According to r2SCAN, Ta4GeB (space group P4/mcc) has a density of 14.77 g/cm³, an energy above competing phases of 25 meV/atom, a cohesive energy of 7.51 eV/atom and a states at Fermi level of 0.35 per eV per atom. According to r2SCAN, IrVO₅ (space group C2/c, No. 15) has a density of 5.85 g/cm³, an energy above competing phases of 59 meV/atom and a cohesive energy of 5.27 eV/atom. According to r2SCAN, weberite-type Ca₂Sb₂O₇ has a density of 5.17 g/cm³, an energy above competing phases of -81 meV/atom and a cohesive energy of 5.01 eV/atom. At the r2SCAN level, NaCuSn₂ (space group Cmcm, No. 63) shows a density of 5.65 g/cm³, an energy above competing phases of 90 meV/atom, a cohesive energy of 2.93 eV/atom and a states at Fermi level of 0.36 per eV per atom.